Formula; Space group; Method; RMS Fermi velocity vF,rms [10⁵ m/s]; ħω_p,a [eV]; ωp,b [eV]; Plasma energy along the c direction [eV]
tantalum cobalt aluminum germanide (Ta2Co2AlGe); P-4m2; DFT-r2SCAN; 2.20; 2.68; 2.68; 2.94